Computed values

Calculations on PdTa₂S₄Se₂ (Cm, monoclinic) with LAK yield a D(E) averaged from about 0.4 eV below to about 0.4 eV above EF of 0.129 states/eV per atom.